CdZn3S4(11-20) surface in R3m, no. 160, 3.9 Å thick film by DFT-LDA -> CBM depth below vacuum 3.60 eV
CaMg2AsSb(11-20) surface in P3m1, no. 156, 6.7 Å thick film by MS-PBEl -> CBM depth below vacuum 3.20 eV
Cs2AgAuTe2(11-20) surface in P-6m2, no. 187, 9.5 Å thick film by DFT (r2SCAN) -> CBM depth below vacuum 2.03 eV
BeCdSe2(100) surface in Pna21, no. 33, 13.5 Å thick film by TASK -> CBM depth below vacuum 2.82 eV
Mg2ZnSSe2 in Cmc21, (100) surface, 12.3 Å film by rev-vdW-DF2 -> CBM depth below vacuum 3.79 eV
Sn2Pt2SSe7 in Cm, no. 8, 2D form, 1-layer slab by hybrid DFT (HSE06) (remark: doubtful) -> CBM depth below vacuum 4.49 eV
MgMoO4 (magnesium molybdate) in C2/c, no. 15, 2D form, 1-layer slab by r2SCAN+D3(BJ)-ATM -> CBM depth below vacuum 4.73 eV
Cd3ZnS3Te in R3m, (11-20) surface, 8.3 Å film by DFT (r2SCAN) -> CBM depth below vacuum 4.35 eV
Cs4RuO4 in I4/m, (001) surface, 8.8 Å film by r2SCAN+D3(BJ)-ATM (remark: not the ground state) -> CBM depth below vacuum 1.63 eV
Ca2ZnNAs(010) surface in P21/m, no. 11, 7.6 Å thick film by hybrid DFT (HSE06) -> CBM depth below vacuum 2.47 eV
KCrS2 (potassium chromium disulfide) in P-3m1, no. 164, (10-10) slab, 6.2 Å thick film by hybrid DFT (HSE06) -> CBM depth below vacuum 3.62 eV
SrS3 (strontium trisulfide) in Aea2, no. 41, (100) slab, 16.9 Å thick film by hybrid DFT (HSE06) -> CBM depth below vacuum 2.86 eV
SbAlTe3(100) surface in P-1, no. 2, 8.1 Å thick film by SCAN+rVV10 -> CBM depth below vacuum 4.16 eV
Ca2VO4, thin film exposing the (010) face, thickness: approx. 14 Å, indexing: ordered cell, substitution: Pb for outermost Ca by DFT (r2SCAN) -> CBM depth below vacuum 3.78 eV
Rb4BeP2, thin film exposing the (11-20) face, thickness: approx. 9 Å, indexing: ordered cell, substitution: Mg for outermost Be by DFT (r2SCAN) -> CBM depth below vacuum 2.15 eV
vacancy-ordered double perovskite cesium tin(IV) bromide(111) surface in Fm-3m, no. 225, 6.2 Å thick film by DFT (r2SCAN) -> CBM depth below vacuum 4.33 eV
ZrSnS4 in C2/m, no. 12, 2D form, 1-layer slab by rev-vdW-DF2 -> CBM depth below vacuum 5.48 eV
ScGaN2 in Cm, (010) surface, 6.7 Å film by DFT (r2SCAN) -> CBM depth below vacuum 2.30 eV
Hf2S3Se in Pm, no. 6, 2D form, 1-layer slab by GAM (remark: doubtful) -> CBM depth below vacuum 4.86 eV
BaCuSeF(100) surface in P4/nmm, no. 129, 6.2 Å thick film by DFT (r2SCAN) -> CBM depth below vacuum 2.09 eV
Ba2Sn3O8(110) surface in C2/m, no. 12, 5.7 Å thick film by DFT (r2SCAN) -> CBM depth below vacuum 2.48 eV
Tl2CO3 (thallium(I) carbonate) in C2/m, no. 12, (001) slab, 6.4 Å thick film by r2SCAN+rVV10 -> CBM depth below vacuum 2.34 eV
In3BAs2Sb2 in Cm, (010) surface, 6.3 Å film by HISS+SOC -> CBM depth below vacuum 4.53 eV
ZrS2 in R-3m, sheet, 1 layer by HSE06+D3 -> CBM depth below vacuum 5.06 eV